{"formula": "free-standing ZrO2 slab (parent phase: polar orthorhombic Pca21, orientation: (101), cation layers: 8)", "case": "[001] polar axis, two-sided HCl adsorption, 1 per side per 37 Å² cell, sides defined by the as-cut polarization", "xc": "r2SCAN on r2SCAN+rVV10 geometries", "remark": "not checked against measurements; the film left that phase as it relaxed, and what it became depends on the search; sensitive to the arrangement of H", "ΔE_vac (P+ surface minus P− surface) [eV]": 0.06}
{"formula": "pristine AlN (10-10) facet", "case": "C atom (in CH3; bonded to 3 H, and to Al of the surface) of reacted SiMe3(NHSiMe3) (split into C5H16NSi2 (on Al and N) and CH3 (on Al)), adsorbed at an areal density of 0.59/nm²", "xc": "PBEsol ΔSCF on r2SCAN+rVV10 geometries", "remark": "its lab check passed, but had no case like this; other products may be lower", "C 1s core-level binding energy (CLBE, from the surface's pre-adsorption vacuum level, aligned to one measured peak) [eV]": 287.99}
{"formula": "monoclinic hafnium oxide", "sg": "P21/c, monoclinic", "case": "defect pair of O-site N and O-site S, charge 0, spin 1/2, on the O site with 4 Hf at a mean 2.20 Å and the O site with 3 Hf at a mean 2.08 Å, about C1 symmetry, nucleus: O with 4 Hf at 2.14 to 2.30 Å, 5.36 Å from the atom with the most spin", "xc": "r2SCAN on HSE06 geometries", "remark": "this charge is never the stable one", "atomic spin population (Voronoi partitioning) [electrons]": 0.017}
{"formula": "HZO (HfZrO4)", "sg": "Pc, monoclinic", "case": "defect pair of O-site C and Zr-site La, ordered alloy, lowest-energy configuration for each charge state", "xc": "HSE06", "remark": "not checked against measurements", "change in defect formation energy at -1.5% volumetric strain under hydrostatic deformation, charge state -1, Fermi level at the VBM [meV]": 337, "change in defect formation energy at +1.5% volumetric strain under hydrostatic deformation, charge state -1, Fermi level at the VBM [meV]": -317, "change in defect formation energy at -2% biaxial strain in the (001) plane for charge state -1, with the Fermi level at the VBM [meV]": 404, "change in defect formation energy at +2% biaxial strain in the (001) plane for charge state -1, with the Fermi level at the VBM [meV]": -350, "change in defect formation energy at -1% strain under uniaxial stress along [100], charge state -1, Fermi level at the VBM [meV]": 92, "change in defect formation energy at +1% strain under uniaxial stress along [100], charge state -1, Fermi level at the VBM [meV]": -86}